Simulation summary

When FeAl10Mo9O30 (P1) is calculated with r2SCAN+U, the volume is 12 Å³ per atom.
When BiScO4 (Cmmm) is calculated with HSE, the calculated least direct gap is 1.80 eV.
When hexagonal barium titanate is calculated with HSE, the calculated band gap is 3.3 eV. As measured, BaTiO3 (P4mm) has a band gap of 3.3 eV (n-type).
We ran G0W0 from r2SCAN on GaGeH3CO3 (R-3) and found that its calculated band gap by G0W0 is 6.80 eV.
When Sr5LaV2O7N3 (P-1) is calculated with r²SCAN, the density is 5.06 g/cm³, the energy above competing phases is 27 meV/atom and the cohesive energy is 5.73 eV/atom.
We ran r2SCAN0 on calcite-type gallium borate (R-3c) and found that its calculated band gap is 7.8 eV.
When the (100) surface of CdZnO2 (Pna21) is calculated with r²SCAN, the ionization potential is 5.6 eV.
When Sr2FeTiO6 (R-3m) is calculated with r2SCAN+U, the bulk modulus is 173 GPa.
We ran HSE on MgGa2Te4 (I-4) and found that its calculated band gap is 2.2 eV.
When the (2 0 1) LiSrCu surface (C2/m) is calculated with r²SCAN, the work function is 2.6 eV.
When ScHfO3F (P2_1/c) is calculated with r2SCAN+rVV10, the energy of formation is -4.0 eV per atom.
When zircon-type tantalum borate is calculated with r²SCAN, the density is 8.00 g/cm³, the energy above competing phases is -64 meV/atom and the cohesive energy is 7.14 eV/atom. Measurements on TaBO4 (I41/amd) find a density of 7.86 g/cm³ (behierite).
When Sc6Nb3C8 (P-1) is calculated with r²SCAN, the largest atomic moment is 0.04 μB, the magnetisation is 0.05 T and the size of the spin polarisation at Fermi level is 12 %.
When the (0 1 1) La3GaC surface (Pnma) is calculated with GGA-PBEsol, the surface energy is 0.7 J/m².
We ran HSE on BaMg2Sb2 (P-3m1) and found that its calculated least direct gap is 2.15 eV and its calculated band gap with spin-orbit coupling is 1.13 eV.
We ran r²SCAN on Ge2O3 (R-3c) and found that its energy of formation is -1.5 eV per atom.